First-principles data

1. ordered CdTe0.25S0.75 (No. 160): HSE06 valence band complexity factor Nv*K* from HSE06 3.1, HSE06 hole effective mass along the lightest direction 0.23 m_e, minimum vertical separation between the two highest valence bands near the VBM (HSE06) 0.55 eV, assured hole Fermi surface complexity factor (HSE06) 3.1, assured hole density-of-states effective mass (HSE06) 0.73 m_e
2. hexagonal LiPd(0001) covered by tetragonal NbPd3(112), fit 3: r2SCAN+rVV10 ideal work of separation 3.57 J/m^2, shortest distance across the interface 2.69 Å, work function of the film minus that of the substrate -0.239 eV
3. cubic PoO2(110) with a L12 CuAu3(110) overlayer: r2SCAN+rVV10 with HSE06 band edges (remark: this method failed a lab check: a barrier's change between two metals on one substrate) Schottky barrier to the valence band 2.16 eV
4. monoclinic CuNbO3(110) covered by tetragonal SnO2(110): r2SCAN+rVV10 ideal work of separation 1.75 J/m^2, shortest distance across the interface 2.07 Å
5. R-3m Sb(01-15) on C2/c CaAl4O7(11-1): r2SCAN+rVV10 shortest distance across the interface 2.57 Å, interface dipole Δ -1.67 eV
6. orthorhombic PtO2(110)/h-YInO3(10-10): r2SCAN+rVV10 with HSE06 band edges valence band offset of the film with respect to the substrate 0.839 eV, conduction band offset of the film with respect to the substrate -0.622 eV
7. cubic CdTe(110) covered by cubic PdCu3(110): r2SCAN+rVV10 (remark: this method failed a lab check: work of separation) ideal work of separation 1.68 J/m^2
8. tetragonal SnO2(110) covered by cubic SiC2N4(110): r2SCAN+rVV10 ideal work of separation 1.27 J/m^2, shortest distance across the interface 1.65 Å, interface dipole Δ -0.286 eV
9. tetragonal AlGaAs2(112) [zincblende (110)]/rutile CoF2(100): r2SCAN+rVV10 with HSE06 band edges valence band offset of the film with respect to the substrate 2.95 eV, conduction band offset of the film with respect to the substrate -0.263 eV
10. Cu(111) on ZrO2(210) (polar orthorhombic hafnia structure): r2SCAN+rVV10 with HSE06 band edges Schottky barrier to the conduction band 2.06 eV; vs measured: Cu on ZrO2: Schottky barrier for electrons 3.25 eV (ALD film on (100) Si, internal photoemission)
11. film of Ir(001) on GeO2(0001) (quartz type): r2SCAN+rVV10 (remark: this method failed a lab check: a work of adhesion's change between two substrates) ideal work of separation 0.450 J/m^2, adhesion work (no more than twice the surface energy of the metal) 0.446 J/m^2, contact angle 151 °
12. film of Cu3Au(111) on Sn-ended 211 MAX-structured Zr2SnC(0001): r2SCAN+rVV10 ideal work of separation 2.30 J/m^2, adhesion work (no more than twice the surface energy of the metal) 2.30 J/m^2, contact angle 65.5 °, equilibrium interfacial distance d0 2.34 Å